Calculated properties

DFT (LDA) gives Si substituting for As (next to 4 In) in In2GaAs2Sb [P3m1] (1 in 8) a substitution energy of 1.05 eV.